* zirconium ruthenium silicide Zr6RuSi2 (P-62m), in the unit cell of Zr6RuGa2: hybrid DFT (HSE06) calculated bandgap 0.00 eV
* intermetallic CoCu (R-3m): DFT (r2SCAN) (remark: doubtful: it includes the strain energy of another functional's geometry) formation energy per atom 0.11 eV atom⁻¹
* ScTi3N4 (P63/mmc): DFT (PBEsol) V/N 9.7 Å^3/atom
* trilithium niobate (C2/m): AM05 formation energy per atom -2.34 eV atom⁻¹
* intermetallic Ti2CoZn (P4/mmm): vdW-DF density of electronic states g(E) within roughly 0.2 eV on either side of the Fermi level 0.945 states/eV per atom, ⟨vF⟩ 2.516 10⁵ m/s
* intermetallic Co10CuPd (P-6m2): DFT (r2SCAN) (remark: doubtful: it includes the strain energy of another functional's geometry) formation energy per atom 0.06 eV atom⁻¹
* intermetallic FePd7 (Fm-3m), +1.5% isotropic strain within the (110) plane: SevenNet-0 (machine-learned potential) energy relative to the unstrained structure 4.921 meV per atom, half-trace of the in-plane stress tensor (compression negative) 3.430 GPa
* intermetallic Co4PtNi (P-6m2): DFT (LDA) V/N 11.1 Å^3/atom
* palladium nickel germanide Pd5NiGe4 (Pm), under uniaxial strain of +0.75% in the [100] direction: DFT (PBEsol) density of electronic states g(E) within roughly 0.2 eV on either side of the Fermi level 0.215 states/eV per atom, energy relative to the unstrained structure 0.159 meV per atom, uniaxial tensile stress (negative in compression) 0.588 GPa
* Sn3Si3C4Ge2 (Cm): MACE-MPA-0 (machine-learned potential) bulk elastic modulus 99 GPa
* intermetallic TaRu (P4/mmm), under uniaxial strain of -0.75% in the [001] direction: DFT (r2SCAN) 589 nm reflectivity 48.92 %, RI at 589 nm 3.931, imaginary part of the refractive index at 589 nm 2.544, RI at 193 nm 1.512, imaginary part of the refractive index at 193 nm 3.348
* IrTaO4 (P2/c): DFT (PBEsol) shear sound speed (polycrystalline) 2.616 km/s, Debye temperature ΘD from the average sound velocity 394.3 K